First-principles data

PBEsol predicts that Pb substituting for Ge in YFeGe in I4/mmm (1 in 10) has a substitution energy of 1.70 eV.
HSE06 predicts that the (010) surface of Mg8Au3Bi2 in Cmmm (21.9 Å film) (remark: doubtful: it includes the strain energy of another functional's geometry) has a surface energy of 0.59 J/m2.